DFT results

Crystal, System, Theory, Remark, Result
chd adsorbed on Rh(111) precovered with 6.0 Cl per nm², "1.01 nm² cell, chd: 1,3-cyclohexadiene", optB88-vdW//rev-vdW-DF2, the same calculation in rev-vdW-DF2 missed its lab check on clean surfaces, adsorption energy (negative if bound) -1.22 eV; change in adsorption energy from the clean surface (positive if weaker) 1.09 eV
Si-O bond breaking by H3PO4(aq) in SiO2 modeled as a Si(OH)2F-OSiH3 cluster, "associative pathway, 2 additional explicit waters, etchant concentration 1 mol/L", LC-ωPBE-D3(BJ)/SMD//B3LYP-D4, this method missed its lab check; the change with temperature is unreliable, "log10 of the Eyring rate per bond in s⁻¹ (80 °C, 1 mol/L of etchant) 3.7; log10 of the Eyring rate per bond in s⁻¹ (160 °C, 1 mol/L of etchant) 3.4"
HfAl2O5 in the amorphous state, "one triplet O2 molecule, at one cell's bottleneck, in a ring of 3 Al, 2 Hf and 5 O atoms, centred 1.55 Å from the nearest atom of the undisturbed glass, closest contact O to Al 2.09 Å, at the transition state", r2SCAN+rVV10, "a learned potential made the glass; bonds of the glass change; the search can miss sites where the gas takes an electron or reacts; for the intact gas, which may also react with the glass; the gas is partly an ion, which semilocal DFT favours; the barrier is only a lower bound for its path; a lower path may be missing", Bader charge of the molecule -0.40 e; share of the free molecule's spin that stays on it 0.81; bond length in the molecule 1.269 Å; largest displacement of an atom of the glass 0.79 Å; strain energy of the glass 1.63 eV
amorphous In-Ga-Zn oxide (In:Ga:Zn = 2:1:3), "O atom (bonded to 1 In, 1 Ga and 2 Zn; 3.38 Å from the defect) at an O vacancy (charge +2; the missing O was bonded to 1 Ga and 3 Zn; nearest metals Zn at 2.2 Å, Ga at 2.2 Å, Zn at 2.2 Å, Zn at 2.6 Å and Ga at 3.2 Å)", LAK on r2SCAN geometries, "such values missed their lab check; a learned potential made the glass; includes a lasting rearrangement of the glass; the sign means little, as η is near 1", quadrupole coupling C_Q of ¹⁷O -2.65 MHz
bond-breaking step HCOOH* → CHOH* + oxygen adatom on ruthenium (0001) with a preadsorbed CH2CHCHCH2 density of 2.0 nm⁻², supercell area of 1.02 nm², RPBE//rev-vdW-DF2, any barrier to entering the layer is left out, energy of the transition state relative to the gas-phase reactant 0.95 eV
adsorbate-free Pt (111) facet, "C atom (in C6H18HfN3; bonded to 3 H and N; one of 6 alike) of the adsorbed product of the step Hf(NMe2)4 → Hf(NMe2)3* + NMe2*, adsorption density 0.94 nm⁻²", r2SCAN on r2SCAN+rVV10 geometries, "the program warned about the relaxation's electronic state; the product may have lower forms; the hole is probably overscreened in this small cell; a charge-transfer final state, so the main line may lie higher", "Bader charge of C (with the core hole, counting its charge) -0.74 e; adsorbate's gain of Bader electrons with the core hole (which overstates the charge transfer) 0.59"
Mo(CH2CHCH2)Cp(CO)2 adsorbed on Mo(321) precovered with 10.8 O per nm², supercell area of 1.67 nm², r2SCAN+rVV10//rev-vdW-DF2, the same calculation in rev-vdW-DF2 missed its lab check on clean surfaces; an adsorbed state may be short-lived; it may split as it lands, adsorption energy (negative if bound) -1.04 eV
an O vacancy near the interface of orthorhombic HfO2(100) on amorphous SiO2, "5.0 Å into the amorphous SiO2 from interface 1, total charge 0, reaction: Si-Si + H2O → Si-OH + H-Si", r2SCAN+rVV10, one path at one site in one model; may include a change elsewhere in the stack; the start differs between HSE06 and r2SCAN; not checked against measurements, forward barrier 1.24 eV
ferroelectric o-phase (Pca21) HfO2 (001) layer between two grounded Ti-terminated TiN (111) contacts, "8 cation planes thick, rock-salt TiN strained to fit the film, abrupt single-domain model, polarization counted from cubic fluorite, with 1/2 O added and 1/2 H added for each outermost cation at its top interface, polarized away from the top interface", RPBE on r2SCAN+rVV10 geometries, not checked against measurements, out-of-plane electric field in the film (negative if it opposes the polarization) 0.8 MV/cm
gas-phase dissociation AsMe2(OtBu) → AsMe2 + OtBu, -, B2GP-PLYP-D3(BJ)//ωB97X-D3(BJ), not checked against measurements, bond dissociation energy at 0 K 3.18 eV
"β-Ga2O3 (010), clean surface", "reaction Ga* + Al(C2H5)3(g) → [1 Al in Ga's place]* + Ga(C2H5)3(g) at a top Ga atom (originally bonded to 3 O), 1.37 nm² supercell", HSE06-D3(BJ)//r2SCAN+rVV10, "not checked against measurements; the surface is metastable, as it has a lower form", reaction energy of the conversion -2.50 eV
interstitial B at the coincidence interface of tetragonal MoSi2(110) with β-Si3N4(0001), "energetically preferred interstitial site, solute coverage of one atom per 0.53 nm², surface unit cells matched 3:1, relative rotation 29.9°, 3.1% and 2.8% strain on Si3N4", DFT-r2SCAN, "not checked against measurements; an idealized interface, with no sites tried inside the Si3N4", segregation energy from an interstitial site in bulk MoSi2 (negative if bound) -2.95 eV